Rh at the Σ19 symmetric tilt grain boundary of bcc Mo with boundary plane (116) and tilt axis [1-10], best interstitial site found, one segregated atom per 0.61 nm² of boundary plane
functional: r²SCAN
remark: this method missed its lab check
energy change on moving the solute from a substitutional site in bulk Mo to the segregation site: -1.62 eV